- orthorhombic SnBaO₃ [No. 74], substitutional rubidium on the barium site (Rb_Ba), 1 out of 6: DFT-HSE06 (remark: doubtful: it includes the strain energy of another functional's geometry) substitutional energy 5.84 eV
- trigonal MoCrCN [No. 164], (112̄0) surface, t_film = 4.1 Å: DFT-r2SCAN workfunction 4.24 eV
- tetragonal In₂AgPSe₂ [No. 119], (100) surface, t_film = 6.3 Å: DFT-PBEsol workfunction 4.63 eV
- Ti2V3Fe [R-3m], neutral Fe-on-V antisite, 24-atom cell: optB88-vdW density of electronic states g(E) within roughly 0.4 eV on either side of the Fermi level 0.943 states/eV per atom
- rhombohedral NbCaO₃ [No. 161]: DFT-HSE06 density of electronic states g(E) within roughly 0.4 eV on either side of the Fermi level 0.258 states/eV per atom
- monoclinic RuLi₂Na₂O₄ [No. 12], substitutional zinc on the lithium site (Zn_Li), 1 out of 6: r²SCANh (remark: not the ground state) theoretical gap between the highest occupied and lowest unoccupied levels 0.387 eV, total magnetization of the cell 5 μ_B, maximum atom-resolved spin moment 1.178 μ_B
- ScZrSnC [P63mc], (11-20) surface, 6.7 Å film: DFT-PBEsol density of electronic states g(E) within roughly 0.2 eV on either side of the Fermi level 0.685 states/eV per atom
- monoclinic RhSc₂GeSi [No. 12], neutral germanium vacancy defect (Vac_Ge), 30-atom supercell, referenced to the pure elements: DFT-PBEsol energy of formation 3.24 eV
- NaCuC2 [P4/mmm], (110) surface, 7.9 Å film: DFT-HSE06 electron affinity (EA) 3.36 eV
- tetragonal ZnCo₂Y₂ [No. 127], neutral cobalt antisite on the yttrium site (Co_Y), simulation box of 30 atoms: DFT (LDA) density of electronic states g(E) within roughly 0.4 eV on either side of the Fermi level 1.081 states/eV per atom, DOS spin polarization near EF -20.46 %, total magnetization of the cell 5.724 μ_B, maximum atom-resolved spin moment 1.658 μ_B
- tetragonal Al₄Mo₂Sc [No. 139], (101) surface, t_film = 8.2 Å: DFT-r2SCAN density of electronic states g(E) within roughly 0.2 eV on either side of the Fermi level 0.565 states/eV per atom
- BaCd2 [Imma], Sr substituting for Ba, 1 in 8: r²SCAN+SOC density of electronic states g(E) within roughly 0.4 eV on either side of the Fermi level 0.730 states/eV per atom
- Hf3GaC [Cmcm]: r²SCAN+D3(BJ)-ATM density of electronic states g(E) within roughly 0.4 eV on either side of the Fermi level 0.495 states/eV per atom
- tetragonal Ga₃Rh [No. 136], (100) surface, t_film = 16.2 Å: DFT-HSE06 density of electronic states g(E) within roughly 0.2 eV on either side of the Fermi level 0.251 states/eV per atom
- Cu2SiSe3 [Cm]: DFT-PBEsol volume per atom 20.5 A^3/atom
- TaSi2 [P3212], Ni substituting for Ta, 1 in 9: DFT-r2SCAN density of electronic states g(E) within roughly 0.4 eV on either side of the Fermi level 0.296 states/eV per atom